Within DFT-HSE06, a complex of substitutional O on the C site and a Si vacancy defect in 3C-carborundum (3C polytype, charge 0, spin 1, about C3v symmetry, nucleus: C with 3 Si at 1.83 Å, with the most spin, mean of 3 alike) is found to have a smallest-magnitude principal value of the ¹³C hyperfine tensor of 45.4 MHz, a middle principal component of the carbon-13 HFC tensor (ordered by magnitude) of 46.1 MHz, a principal ¹³C hyperfine coupling constant of largest magnitude of 115 MHz and a part of the ¹³C hyperfine constant a_iso due to core-electron spin polarization of -26.4 MHz. Ti on C's site in C (Fd-3m) (charge -1, spin 1/2, about D2d symmetry, nucleus: C with 3 C at 1.49 Å and 1 Ti at 1.85 Å, 1.85 Å from the atom with the most spin, mean of 4 alike) was studied in DFT-HSE06, where its smallest-magnitude principal value of the ¹³C hyperfine tensor equals -10.5 MHz, its middle principal component of the carbon-13 HFC tensor (ordered by magnitude) equals -12.3 MHz, its principal ¹³C hyperfine coupling constant of largest magnitude equals -13.3 MHz and its part of the ¹³C hyperfine constant a_iso due to core-electron spin polarization equals 2.73 MHz.